According to r²SCAN+D3(BJ)-ATM, monoclinic dibromogermane (C2/c, no. 15) has a calculated smallest direct gap of 4.678 eV.